{"formula": "Fe3Ni4", "sg": "C2/m, No. 12", "case": "(001)-oriented surface, 11.6 Å film", "xc": "GGA-PBE", "specific surface energy [J m⁻²]": 2.1}
{"formula": "CsKF2", "sg": "P4/mmm, No. 123", "xc": "r²SCAN", "mixing energy relative to CsF and KF in the Fm-3m structure [meV/atom]": 64.18}
{"formula": "In2SeS", "sg": "R3m", "case": "sheet, 3 layers", "xc": "RPBE+D3", "remark": "doubtful", "VBM depth below vacuum [eV]": 5.8}
{"formula": "MgZnSe2", "sg": "P3m1, No. 156", "xc": "GGA-PBEsol", "static dielectric constant κ": 9}
{"formula": "NaCl-type TlI", "case": "(001)-oriented surface, 10.7 Å film", "xc": "PET-OMat-S (machine-learned potential)", "specific surface energy [J m⁻²]": 0.1}
{"formula": "Hf2Zr3Pb", "sg": "P-6m2", "xc": "GGA-PBEsol", "length of lattice vector a [Å]": 3.231, "unit-cell parameter c [Å]": 15.05}
{"formula": "InGaZnO4", "sg": "R3m, No. 160", "case": "N(O) (next to 1 Ga and 3 Zn), 1 in 16", "xc": "GGA-PBEsol", "total magnetic moment per cell [μ_B]": 1, "largest single-site spin moment (m_max) [μ_B]": 0.197}
{"formula": "Ir4AlGa3", "sg": "Im-3m, No. 229", "xc": "r2SCAN+rVV10", "formation energy from the elements [eV/atom]": -0.6}
{"formula": "Al2Ga2Te2SeS", "case": "atomically thin sheet", "xc": "GGA-PBE", "remark": "doubtful: it includes the strain energy of another functional's geometry", "alloy formation energy referenced to the corresponding Ga4Te2SeS and Al4Te2SeS sheets [meV/atom]": -8.598}
{"formula": "NbSnS4", "sg": "P-3m1, No. 164", "xc": "r²SCAN", "density of states within about 0.4 eV of the Fermi energy [states/eV per atom]": 0.313}
{"formula": "CrSiTe3", "case": "neutral Cr(Si) in a sheet, 30-atom cell", "xc": "r²SCAN", "distance between the outermost atomic planes [Å]": 3.485, "average outward displacement of the defect's nearest neighbors [Å]": -0.036, "greatest distance moved by any host atom [Å]": 0.445}
{"formula": "zinc-blende SiGe", "sg": "F-43m", "xc": "GFN1-xTB (tight binding)", "volume [Å^3/atom]": 23}
{"formula": "HfZrN2Cl2", "sg": "R3m, No. 160", "case": "neutral V(N) (next to 1 Hf and 3 Zr), 24-atom cell", "xc": "PBE+D3(BJ)", "remark": "doubtful", "total magnetic moment per cell [μ_B]": 0.114, "largest single-site spin moment (m_max) [μ_B]": 0.015}
{"formula": "YS", "case": "(001)-oriented film, about 11 Å thick", "xc": "r²SCAN", "density of states within about 0.2 eV of the Fermi energy [states/eV per atom]": 0.494}
{"formula": "1T-HfSe2", "sg": "P-3m1, No. 164", "case": "atomically thin sheet, 1 layer", "xc": "rVV10", "VBM depth below vacuum [eV]": 5.7}
{"formula": "FePd", "sg": "R-3m, No. 166", "case": "(11-20)-oriented surface, 5.4 Å film", "xc": "GGA-PBEsol", "specific surface energy [J m⁻²]": 2.0}
{"formula": "WZ AlAs", "case": "neutral V(Al), 72-atom cell", "xc": "GGA-PBE", "remark": "doubtful", "total magnetic moment per cell [μ_B]": 0.252, "largest single-site spin moment (m_max) [μ_B]": 0.046}
{"formula": "HfW", "sg": "Pm-3m, No. 221", "case": "(110)-oriented surface, 7.0 Å film", "xc": "r²SCAN", "computed energy band gap [eV]": 0.0}
{"formula": "Sn2TiSiO8", "sg": "Pm", "xc": "MACE-MPA-0 (machine-learned potential)", "bulk modulus B [GPa]": 197}
{"formula": "GeSi2C2Sn", "sg": "P3m1, No. 156", "xc": "MACE-MPA-0 (machine-learned potential)", "shear modulus (VRH average) [GPa]": 34.78, "E_Hill [GPa]": 93.87, "elastic tensor component C11 [GPa]": 153.8, "elastic tensor component C12 [GPa]": 75.39, "elastic tensor component C13 [GPa]": 72.98, "elastic tensor component C33 [GPa]": 188.4}
{"formula": "NbTaC", "sg": "P3m1", "case": "(11-20) surface, 7.8 Å film", "xc": "r²SCAN", "density of states within about 0.2 eV of the Fermi energy [states/eV per atom]": 0.569}
{"formula": "Pb5SSe2Te2", "sg": "R3m, No. 160", "case": "(11-20)-oriented surface, 4.4 Å film", "xc": "MACE-MPA-0 (machine-learned potential)", "specific surface energy [J m⁻²]": 0.2}
{"formula": "NiPdSi2", "sg": "P21", "case": "(100) surface, 13.5 Å film", "xc": "MACE-MPA-0 (machine-learned potential)", "specific surface energy [J m⁻²]": 1.1}
{"formula": "Sc2Se2Te", "sg": "R3m", "case": "sheet, 3 layers", "xc": "LDA", "remark": "doubtful", "VBM depth below vacuum [eV]": 5.7}